First-principles data

crystal & case & theory & remark & result \\
\hline
interstitial H near the interface of amorphous SiO2 on amorphous InGaZnO4 (model 2) & 3.1 Å into the amorphous InGaZnO4 from interface 1, bonded to 1 O at charge +1, bonded to 1 Zn at charge -1 & hybrid DFT (HSE06) & one site in one model; its depth differs with its charge & integrated spin density in charge state -1 0.00 μB; d(H–Zn), shortest bond of the H atom, q = -1 1.56 angstrom; IAO atomic charge of H for the defect in charge state -1 -0.40 e \\
Si vacancy with added H near the interface of SiO2 on the polar faces of 4H-SiC & 3.2 Å deep in 4H-SiC, interface 1, Si-face (0001) 4H-SiC/SiO2 & hybrid DFT (HSE06) & one site in one model & integrated spin density in charge state -1 2 μB; d(H–C), shortest bond of the H atom, q = -1 1.097 angstrom; IAO atomic charge of H for the defect in charge state -1 0.21 e; largest local magnetic moment by Hirshfeld analysis, on C, charge state -1 0.56 μB \\